Computed values

Crystal; Method; Remark; ρ (insulator) [g/cm^3]; ε∞ of the gate dielectric
a-Ti0.9B0.1O1.95/4H-SiC insulator-semiconductor interface; r2SCAN; a learned potential made the glass; 2.812; 3.910